Simulation summary

## bare Rh(111), surface Rh atom (bonded to 9 Rh, and to N of the adsorbate; 0.1 Å above the adsorbate-free surface's top heavy atom; one of 3 alike) beside intact adsorbed NH, coverage 1.01 per nm²
RPBE ΔSCF on r²SCAN+rVV10 geometries results
Rh 3d5/2 binding energy (referenced to the Fermi level, calibrated to one measured line): 307.12 eV
E_B(Rh 3d5/2) − E_B(substrate Rh 3d5/2): -0.10 eV